YMgAl in P-62m, no. 189 / r²SCAN / highest phonon energy: 41 meV
NbPSe in Immm, no. 71 / r²SCAN / highest phonon energy: 49 meV
Zr6Pt7Al16 in Fm-3m, no. 225 / r²SCAN / highest phonon energy: 51 meV
AuCu3-type PrSn3 / r²SCAN / highest phonon energy: 18 meV
CaAu4Cd2 in I4/mmm, no. 139 / PBEsol + spin-orbit coupling / highest phonon energy: 26 meV
NbW6Mo in P4/mmm, no. 123 / r²SCAN / highest phonon energy: 32 meV
Hf2Nb2Zn in I4/mmm / PBEsol + spin-orbit coupling / highest phonon energy: 27 meV
4H-SiC, electrons in the conduction band / PBEsol on HSE06 bands (remark: The power factor isn't converged with the carriers' mesh of wavevectors) / highest phonon energy: 121 meV
Y2Ga2Te in R-3m, no. 166 / PBEsol + spin-orbit coupling / highest phonon energy: 32 meV
Ir2ZrIn in I4/mmm, no. 139 / PBEsol + spin-orbit coupling / highest phonon energy: 31 meV
SrNi2P4 in Fddd, no. 70 / r²SCAN / highest phonon energy: 55 meV
Ge5Te6 in R-3m / PBEsol + spin-orbit coupling / highest phonon energy: 24 meV
Sr2NiCuSb2 in P-6m2, no. 187 / PBEsol + spin-orbit coupling / highest phonon energy: 27 meV
Hf2InC MAX phase / PBEsol + spin-orbit coupling / highest phonon energy: 79 meV
SrLaAgSi3 in Fmmm, no. 69 / r²SCAN / highest phonon energy: 55 meV
TaB2 in I41/amd, no. 141 / PBEsol + spin-orbit coupling / highest phonon energy: 98 meV
SrPt5 in P6/mmm / PBEsol + spin-orbit coupling / highest phonon energy: 29 meV
BN in F-43m, holes / PBEsol on HSE06 bands + spin-orbit coupling (remark: The power factor isn't converged with the carriers' mesh of wavevectors) / highest phonon energy: 161 meV
Pd5Cu4 in I4/mmm / r²SCAN / highest phonon energy: 30 meV
YNiC in P42/mmc, no. 131 / r²SCAN / highest phonon energy: 110 meV
CaMg2Au4 in I4/mmm, no. 139 / PBEsol + spin-orbit coupling / highest phonon energy: 48 meV
SrRu2As2 in I4/mmm, no. 139 / r²SCAN / highest phonon energy: 35 meV
GaAl7N8 in Cm, holes / PBEsol on HSE06 bands + spin-orbit coupling / highest phonon energy: 112 meV
HfZr3N in Pm-3m / r²SCAN / highest phonon energy: 63 meV